First-principles data

Au5Sn [R32], -2.25% biaxial strain in the (0001) plane by GGA-PBE (remark: doubtful) -> strain energy 10.50 meV per atom
tetragonal Fe₃CoPdNi [P4mm, no. 99] by PET-OMat-S (machine-learned potential) (remark: without LO-TO splitting) -> top zone-centre optical mode 249 1/cm